| Compound | Space group | Case | experiment | Method | Remark | Result |
|---|---|---|---|---|---|---|
| V$_2$Ti$_3$S$_2$Se$_8$ | P3m1, no. 156 | - | - | PBE | doubtful: it includes the strain energy of another functional's geometry | ΔH$_f$ -0.97 eV/atom |
| SnMnSe$_3$ | R3, no. 146 | ferromagnetic order | - | r2SCAN | - | density of states N(E) averaged over approximately E$_F$ ± 0.2 eV 0.424 states/eV per atom; degree of spin polarisation around E$_F$ 38.67 %; maximum local spin moment 4.247 Bohr magnetons |
| Bi$_2$Se | P$\bar{3}$m1, no. 164 | (0001) plane strained biaxially by +1% | - | rVV10 | - | V/N 32.8 Å³/atom |
| hafnium titanate | P$\bar{4}$m2, no. 115 | at 3 gigapascals | HfTiO4 (Pbcn) at ambient pressure: density = 7.21 g/cm³ | r2SCAN | - | cell length a 3.464 Å; unit cell dimension c 5.116 Å; calculated density 7.854 g cm⁻³; mean nearest-neighbour distance 1.974 Å; min. Ti–1NN distance 1.951 Å; longest Ti–X distance (X = first-shell neighbor) 1.951 Å |